Simulation summary

Si(111) surface with each topmost Si atom bonded to one H atom, etch step (*Si)SiHCl2 + HCl(g) → *SiH + SiHCl3(g) (HCl breaking the last Si-Si back bond), in-plane cell area of 1.15 nm² by HSE06-D3(BJ)//r2SCAN+rVV10 with a CCSD(T) cluster correction (remark: not checked against measurements) -> adsorption energy before reaction (negative if bound) -0.20 eV, reaction energy (from the separated reactants to the separated products) -0.49 eV, reaction energy (from the separated reactants to the adsorbed products, before desorption) -0.82 eV, desorption energy of the gaseous product 0.33 eV